Computed values

hydroxylated MgO(111), with 13.1 bridging OH per nm², after adsorbing 6.6 HCl per nm², 0.92 nm² cell | r²SCAN+rVV10 (remark: a rebuilt layer, which a real surface needn't reach) | energy of the highest occupied electronic state in the slab's upper half, with the vacuum level at zero -7.58 eV
initially bare (110) surface of rutile SnO2 after exchanging 3.1 oxygen atoms per square nanometer for 2 bromine atoms apiece, 1.29 nm² cell | r²SCAN+rVV10 (remark: sensitive to the slab's thickness) | energy of the highest occupied electronic state in the slab's upper half, with the vacuum level at zero -7.01 eV | conduction band minimum of the slab's upper half relative to vacuum -5.65 eV
initially bare (110)-oriented rutile GeO2 after a surface uptake of 1.9 × 10¹⁴ HF/cm², 1.07 nm² cell | r²SCAN+rVV10 (remark: sensitive to the slab's thickness) | energy of the highest occupied electronic state in the slab's upper half, with the vacuum level at zero -8.11 eV | conduction band minimum of the slab's upper half relative to vacuum -5.10 eV
clean 4H-SiC(11-20) after uptake of 3.7 HBr/nm², 1.07 nm² cell | HSE06//r²SCAN+rVV10 (remark: r2SCAN+rVV10 missed its lab check on level shifts) | energy of the highest occupied electronic state in the slab's upper half, with the vacuum level at zero -6.54 eV | conduction band minimum of the slab's upper half relative to vacuum -4.03 eV
Ge(100) slab with I surface coverage of 1.6 atoms per square nanometre, built from the bare p(2×2) surface with buckled dimers, 1.28 nm² cell | r²SCAN+rVV10 (remark: this method missed its lab check on level shifts) | energy of the highest occupied electronic state in the slab's upper half, with the vacuum level at zero -5.37 eV | conduction band minimum of the slab's upper half relative to vacuum -4.87 eV
HCl-modified α-MoO3(010) (3.1 molecules/nm² adsorbed on the bare surface), 1.29 nm² cell | r²SCAN+rVV10 (remark: a rebuilt layer, which a real surface needn't reach; the slab may be too thin) | energy of the highest occupied electronic state in the slab's upper half, with the vacuum level at zero -7.91 eV | conduction band minimum of the slab's upper half relative to vacuum -6.31 eV
GaAs(110) slab, initially bare, with Cl surface coverage of 11.8 atoms per square nanometre, 1.35 nm² cell | r²SCAN+rVV10 (remark: a rebuilt layer, which a real surface needn't reach; this method missed its lab check on level shifts) | energy of the highest occupied electronic state in the slab's upper half, with the vacuum level at zero -6.96 eV | conduction band minimum of the slab's upper half relative to vacuum -5.29 eV
AlN(10-10) slab, initially bare, with F surface coverage of 6.5 atoms per square nanometre, 0.93 nm² cell | HSE06//r²SCAN+rVV10 (remark: a rebuilt layer, which a real surface needn't reach) | energy of the highest occupied electronic state in the slab's upper half, with the vacuum level at zero -7.86 eV | conduction band minimum of the slab's upper half relative to vacuum -3.96 eV